First-principles data

r2SCAN run on YCu [Pm-3m] finished: shear modulus = 38 GPa, Young's modulus = 97 GPa
r2SCAN run on spinel zinc thioaluminate finished: shear modulus = 51 GPa, Young's modulus = 129 GPa
r2SCAN run on NPtTi2 [Cmcm] finished: shear modulus = 92 GPa, Young's modulus = 243 GPa
r2SCAN run on La3O6Sc [P21/c] finished: shear modulus = 50 GPa, Young's modulus = 135 GPa
r2SCAN+rVV10 run on ScPtZn [Cmcm] finished: shear modulus = 56 GPa, Young's modulus = 148 GPa
r2SCAN run on BaSrZrNbO6 [P4mm] finished: shear modulus = 93 GPa, Young's modulus = 236 GPa
r2SCAN+rVV10 run on I2PbPr2 [R-3m] finished: shear modulus = 13 GPa, Young's modulus = 33 GPa
r2SCAN run on Al2GeSi3W3 [C2] finished: shear modulus = 149 GPa, Young's modulus = 361 GPa
r2SCAN run on N6Nb3Ti [P21/m] finished: shear modulus = 116 GPa, Young's modulus = 303 GPa
r2SCAN run on Hg2MgSSe2 [Cmc21] finished: shear modulus = 15 GPa, Young's modulus = 41 GPa
r2SCAN run on Ruddlesden–Popper NaNdO4Ti [P4/nmm] finished: shear modulus = 57 GPa, Young's modulus = 150 GPa
r2SCAN run on ferroelectric lithium tantalate finished: shear modulus = 93 GPa, Young's modulus = 226 GPa [expt.: shear modulus = 92.02 GPa (trigonal, 298 K, Hill average of measured adiabatic single-crystal elastic constants), Young's modulus = 200 GPa (approximate value)]
r2SCAN run on A15 V3Pd [Pm-3n] finished: shear modulus = 91 GPa, Young's modulus = 234 GPa
r2SCAN run on C3MoTi2 [Pnma] finished: shear modulus = 211 GPa, Young's modulus = 507 GPa
r2SCAN run on Ti3N2 [C2/m] finished: shear modulus = 106 GPa, Young's modulus = 273 GPa
r2SCAN+rVV10 run on monoclinic arsenic selenide [P21/c] finished: shear modulus = 13 GPa, Young's modulus = 33 GPa [expt.: As2Se3 (amorphous): shear modulus = 8 GPa; As2Se3 (amorphous, glass): Young's modulus = 18.3 GPa]
r2SCAN+rVV10 run on Ba2I6Sr [P-62m] finished: shear modulus = 13 GPa, Young's modulus = 33 GPa
r2SCAN+rVV10 run on GeAs4Se4 [P-3m1] finished: shear modulus = 28 GPa, Young's modulus = 68 GPa
r2SCAN run on BaPbGeO4 [P212121] finished: shear modulus = 28 GPa, Young's modulus = 71 GPa
r2SCAN+rVV10 run on Ba2YAlTe5 [Cmc21] finished: shear modulus = 17 GPa, Young's modulus = 44 GPa
r2SCAN+U run on trirutile F6Fe2Li [P42nm] finished: shear modulus = 35 GPa, Young's modulus = 91 GPa
r2SCAN run on Al3VZr2 [P63/mmc] finished: shear modulus = 91 GPa, Young's modulus = 217 GPa
r2SCAN run on La12Y11ScO24(O2)12 [Cm] finished: shear modulus = 57 GPa, Young's modulus = 150 GPa
r2SCAN run on CaN2Nb [R-3m] finished: shear modulus = 147 GPa, Young's modulus = 357 GPa
r2SCAN+U run on Cu6Mn9O20 [P-1] finished: shear modulus = 57 GPa, Young's modulus = 152 GPa
r2SCAN run on U3Fe6Ge2 [Im-3m] finished: shear modulus = 30 GPa, Young's modulus = 82 GPa
r2SCAN run on InTi [P4/mmm] finished: shear modulus = 57 GPa, Young's modulus = 143 GPa
PBEsol run on B3Cr2 [Cmcm] finished: shear modulus = 211 GPa, Young's modulus = 519 GPa
r2SCAN run on Al6WZr [P4/mmm] finished: shear modulus = 99 GPa, Young's modulus = 239 GPa
PBEsol run on Nb5Te4 [I4/m] finished: shear modulus = 49 GPa, Young's modulus = 126 GPa
r2SCAN run on BCuPt2 [Cmcm] finished: shear modulus = 63 GPa, Young's modulus = 172 GPa
r2SCAN+U run on Cu3O5Sr2 [Cmmm] finished: shear modulus = 57 GPa, Young's modulus = 148 GPa